DFT results

[r2SCAN] SrP3 in C2/m, monoclinic: shortest center-to-vertex distance in the Sr coordination polyhedron = 3.039 angstrom, maximum distance from Sr to its first-shell neighbors = 3.499 angstrom
[r2SCAN] Sr3RuO6 in C2/m: shortest center-to-vertex distance in the Sr coordination polyhedron = 2.401 angstrom, maximum distance from Sr to its first-shell neighbors = 2.583 angstrom
[r2SCAN] Sr2MnO3 in C2/c, monoclinic (remark: not the ground state): shortest center-to-vertex distance in the Sr coordination polyhedron = 2.461 angstrom, maximum distance from Sr to its first-shell neighbors = 2.762 angstrom
[PBEsol] Sr2UCu2S5 in C2/m: shortest center-to-vertex distance in the Sr coordination polyhedron = 2.923 angstrom, maximum distance from Sr to its first-shell neighbors = 3.548 angstrom
[r2SCAN] Sr4CrFeO6 in C2/m, monoclinic: shortest center-to-vertex distance in the Sr coordination polyhedron = 2.509 angstrom, maximum distance from Sr to its first-shell neighbors = 2.639 angstrom